Computed values

| Formula | Space group | System | Theory | Remark | Defect formation energy E^f for a mid-gap Fermi level [eV] |
|---|---|---|---|---|---|
| InMg₂AgSe₄ | I4̄2m, tetragonal | Sn dopant on an In site, in the growth regime where the defect forms most readily | r2SCAN+rVV10 with HSE06 band edges | further charges may be stable | 0.35 |
| Cu6Zn3Sn3Se4S8 | Cm | F on S's site, site 4b at 0.21 0.24 0.93, in the growth that favours it most | r2SCAN with HSE06 band edges | further charges may be stable | 1.28 |
| Ca3In2As4 | Pnnm | interstitial In, in the growth that favours it most | r2SCAN+rVV10 with HSE06 band edges | - | 2.41 |
| cristobalite-type boron orthophosphate | I4̄, tetragonal | C dopant on an O site, in the growth regime where the defect forms most readily | r2SCAN with HSE06 band edges | - | 4.23 |
| NaBS₂O₈ | P2/c, monoclinic | Ca dopant on a Na site, in the growth regime where the defect forms most readily | r2SCAN with HSE06 band edges | - | 1.69 |
| wurtzite beryllium selenide | - | Al dopant on a Be site, in the growth regime where the defect forms most readily | r2SCAN with HSE06 band edges | - | 0.76 |
| Bi(HSeO3)(SeO3) | Cc | Mg on Bi's site, in the growth that favours it most | r2SCAN+rVV10 with HSE06 band edges | further charges may be stable | 0.44 |
| Y2Si2O7 | P21/m | O vacancy, site 4f at 0.33 0.08 0.59, in the growth that favours it most | r2SCAN with HSE06 band edges | further charges may be stable | 1.46 |
| AgBi₃O₁₀P₂ | P1, triclinic | vacant Ag site, chemical potential limit: equilibrium with host decomposition phases | r2SCAN with HSE06 band edges | further charges may be stable | 0.07 |
| praseodymium oxide bromide | P4/nmm, tetragonal | O self-interstitial, in the growth regime where the defect forms most readily | r2SCAN+rVV10 with HSE06 band edges | further charges may be stable | 2.21 |
| orthorhombic calcium metagermanate perovskite | - | vacant Ge site, in the growth regime where the defect forms most readily | r2SCAN with HSE06 band edges | - | 5.68 |
| Ga2AlSb3 | I-4m2 | C on Sb's site, site 4f at 0 0.5 0.58, in the growth that favours it most | r2SCAN+rVV10 with HSE06 band edges | - | 2.09 |